Computed values

PET-OMat-S (machine-learned potential) gives Ti2Cu3Ga in R-3m a frequency of the lowest Γ-point optical mode (negative values denote imaginary frequencies) of 89.80 1/cm.